surface step AlH3(N(CH3)3)* → AlH3* + N(CH3)3* on the Al/Co-terminated CoAl(110) surface / harmonic transition-state theory on rev-vdW-DF2 (remark: this method missed its lab check on barriers; it probably has a faster way to split) / base-10 logarithm of the forward reaction rate constant in s⁻¹ at 200 °C 6.4 / base-10 logarithm of the forward reaction rate constant in s⁻¹ at 300 °C 7.8 / base-10 logarithm of the forward reaction rate constant in s⁻¹ at 400 °C 8.7 / log10 kb (s⁻¹ per site, unit coverages) at 300 °C 9.3 / log10 of the fraction of gas-phase collisions with the surface that lead to reaction at 300 °C 0.0
the reaction CH3NCCH* → CH2NCCH* + H* on Ru(10-11) / harmonic transition-state theory on optB88-vdW//rev-vdW-DF2 (remark: the same calculation in rev-vdW-DF2 missed its lab check on barriers) / base-10 logarithm of the forward reaction rate constant in s⁻¹ at 200 °C 5.4 / base-10 logarithm of the forward reaction rate constant in s⁻¹ at 300 °C 6.6 / base-10 logarithm of the forward reaction rate constant in s⁻¹ at 400 °C 7.5 / log10 kb (s⁻¹ per site, unit coverages) at 300 °C 6.7
dissociation of adsorbed CHCHCCHC into adsorbed CCHCCHC and H on Rh(111) / harmonic transition-state theory on RPBE//rev-vdW-DF2 / base-10 logarithm of the forward reaction rate constant in s⁻¹ at 200 °C 5.6 / base-10 logarithm of the forward reaction rate constant in s⁻¹ at 300 °C 7.0 / base-10 logarithm of the forward reaction rate constant in s⁻¹ at 400 °C 7.9 / log10 kb (s⁻¹ per site, unit coverages) at 300 °C 8.9
the reaction H2* + F* → HF* + H* on Ir(111) / harmonic transition-state theory on optB88-vdW//rev-vdW-DF2 (remark: the same calculation in rev-vdW-DF2 missed its lab check on barriers; a stray imaginary mode, so a lower structure may lie near; no saddle was found on the path) / log10(kf/s⁻¹) at 200 °C, per site at unit coverages 13.0 / log10(kf/s⁻¹) at 300 °C, per site at unit coverages 13.1 / log10(kf/s⁻¹) at 400 °C, per site at unit coverages 13.1 / log10 kb (s⁻¹ per site, unit coverages) at 300 °C 8.6
decomposition of surface-bound SiO to O* and Si* on Si-terminated NiSi2 (111) / harmonic transition-state theory on rev-vdW-DF2 (remark: this method missed its lab check on barriers) / base-10 logarithm of the forward reaction rate constant in s⁻¹ at 200 °C -3.6 / base-10 logarithm of the forward reaction rate constant in s⁻¹ at 300 °C -0.6 / base-10 logarithm of the forward reaction rate constant in s⁻¹ at 400 °C 1.5 / log10 kb (s⁻¹ per site, unit coverages) at 300 °C 7.9 / log10 of the fraction of gas-phase collisions with the surface that lead to reaction at 300 °C 0.0
elementary step SiCl3CH2CHCH2* → SiCl2CH2CHCH2* + Cl* on the Si-terminated (011) surface of MnP-type RhSi (axes b < a < c) / harmonic transition-state theory on RPBE//rev-vdW-DF2 (remark: the reactant is unbound in this method, so this means little) / base-10 logarithm of the forward reaction rate constant in s⁻¹ at 200 °C 1.1 / base-10 logarithm of the forward reaction rate constant in s⁻¹ at 300 °C 3.2 / base-10 logarithm of the forward reaction rate constant in s⁻¹ at 400 °C 4.6
the reaction SiIN(C(CH3)(NCH3))(CH3)* → Me-amd* + SiI* on Ru/Si-terminated CsCl-type RuSi(110), Me-amd: N,N'-dimethylacetamidinate / harmonic transition-state theory on rev-vdW-DF2 (remark: this method missed its lab check on barriers; the saddle has no imaginary mode on a rigid slab) / base-10 logarithm of the forward reaction rate constant in s⁻¹ at 200 °C 7.7 / base-10 logarithm of the forward reaction rate constant in s⁻¹ at 300 °C 8.5 / base-10 logarithm of the forward reaction rate constant in s⁻¹ at 400 °C 9.1 / log10 kb (s⁻¹ per site, unit coverages) at 300 °C 10.7
CHCHCH(a) → C2H2(a) + CH(a) at the Si-terminated MoSi2(112) surface, tetragonal polymorph / harmonic transition-state theory on r²SCAN+rVV10//rev-vdW-DF2 (remark: the same calculation in rev-vdW-DF2 missed its lab check on barriers; the surface itself rearranges) / base-10 logarithm of the forward reaction rate constant in s⁻¹ at 200 °C 1.0 / base-10 logarithm of the forward reaction rate constant in s⁻¹ at 300 °C 3.1 / base-10 logarithm of the forward reaction rate constant in s⁻¹ at 400 °C 4.5 / log10 kb (s⁻¹ per site, unit coverages) at 300 °C 0.1
bond cleavage in Ta(NH2)F3* yielding Ta(NH2)F2* + F* on ε-TaN(10-11) terminated by N atoms / harmonic transition-state theory on RPBE//rev-vdW-DF2 / base-10 logarithm of the forward reaction rate constant in s⁻¹ at 200 °C 10.0 / base-10 logarithm of the forward reaction rate constant in s⁻¹ at 300 °C 10.6 / base-10 logarithm of the forward reaction rate constant in s⁻¹ at 400 °C 11.1 / log10 kb (s⁻¹ per site, unit coverages) at 300 °C 5.0
the reaction MoCl* → Mo* + Cl* on Mo(110) precovered with 6.2 I per nm², 1.12 nm² cell / harmonic transition-state theory on r²SCAN+rVV10//rev-vdW-DF2 (remark: the same calculation in rev-vdW-DF2 missed its lab check on clean surfaces' barriers; the barrier may be too high, as the path starts above the reactants' lowest state) / base-10 logarithm of the forward reaction rate constant in s⁻¹ at 200 °C 5.1 / base-10 logarithm of the forward reaction rate constant in s⁻¹ at 300 °C 6.2 / base-10 logarithm of the forward reaction rate constant in s⁻¹ at 400 °C 7.1 / log10 kb (s⁻¹ per site, unit coverages) at 300 °C 5.0
reaction Ti(NH2)CpCl* → TiCp(NH)Cl* + H* on N/Ti-terminated TiN(100) / harmonic transition-state theory on rev-vdW-DF2 (remark: this method missed its lab check on barriers) / base-10 logarithm of the forward reaction rate constant in s⁻¹ at 200 °C 3.2 / base-10 logarithm of the forward reaction rate constant in s⁻¹ at 300 °C 4.8 / base-10 logarithm of the forward reaction rate constant in s⁻¹ at 400 °C 6.0 / log10 kb (s⁻¹ per site, unit coverages) at 300 °C 8.0
HCl* dissociation to Cl* and H* on the Si-terminated CoSi2(111) surface / harmonic transition-state theory on RPBE//rev-vdW-DF2 / base-10 logarithm of the forward reaction rate constant in s⁻¹ at 200 °C 9.1 / base-10 logarithm of the forward reaction rate constant in s⁻¹ at 300 °C 9.6 / base-10 logarithm of the forward reaction rate constant in s⁻¹ at 400 °C 10.0 / log10 kb (s⁻¹ per site, unit coverages) at 300 °C 4.0 / log10 of the fraction of gas-phase collisions with the surface that lead to reaction at 300 °C -4.6
reaction Ru(acac)2* + H* → Ru(acac)* + Hacac* on Al-terminated RuAl(100), Hacac: acetylacetone (enol), acac: acetylacetonate / harmonic transition-state theory on optB88-vdW//rev-vdW-DF2 (remark: the same calculation in rev-vdW-DF2 missed its lab check on barriers; only an estimate, as no saddle converged) / log10(kf/s⁻¹) at 200 °C, per site at unit coverages -14.5 / log10(kf/s⁻¹) at 300 °C, per site at unit coverages -9.7 / log10(kf/s⁻¹) at 400 °C, per site at unit coverages -6.4 / log10 kb (s⁻¹ per site, unit coverages) at 300 °C -3.4
CHCC(a) → CH(a) + C2(a) on the cobalt (0001) surface / harmonic transition-state theory on rev-vdW-DF2 (remark: this method missed its lab check on barriers) / base-10 logarithm of the forward reaction rate constant in s⁻¹ at 200 °C 1.6 / base-10 logarithm of the forward reaction rate constant in s⁻¹ at 300 °C 3.6 / base-10 logarithm of the forward reaction rate constant in s⁻¹ at 400 °C 4.9 / log10 kb (s⁻¹ per site, unit coverages) at 300 °C 4.8
dissociation of adsorbed W(CH3) into adsorbed W(CH2) and H on W(110) / harmonic transition-state theory on r²SCAN+rVV10//rev-vdW-DF2 (remark: the same calculation in rev-vdW-DF2 missed its lab check on barriers) / base-10 logarithm of the forward reaction rate constant in s⁻¹ at 200 °C 7.7 / base-10 logarithm of the forward reaction rate constant in s⁻¹ at 300 °C 8.4 / base-10 logarithm of the forward reaction rate constant in s⁻¹ at 400 °C 8.8 / log10 kb (s⁻¹ per site, unit coverages) at 300 °C 4.1
cleavage of iodine from surface-bound SiIN(CH3)2, with SiN(CH3)2 and I both staying adsorbed, on NbSi2(10-12) terminated by silicon / harmonic transition-state theory on rev-vdW-DF2 (remark: this method missed its lab check on barriers) / base-10 logarithm of the forward reaction rate constant in s⁻¹ at 200 °C 8.4 / base-10 logarithm of the forward reaction rate constant in s⁻¹ at 300 °C 9.2 / base-10 logarithm of the forward reaction rate constant in s⁻¹ at 400 °C 9.8 / log10 kb (s⁻¹ per site, unit coverages) at 300 °C 3.4